Simulation summary

When LiScTeSe (R3m) is calculated with PET-OMat-S+D3(BJ) (machine-learned potential) (remark: doubtful: the cell and its end members may not have kept one structure), the enthalpy of mixing ΔH_mix from the R3m end members LiScTe2 and LiScSe2 is 4.530 meV atom⁻¹.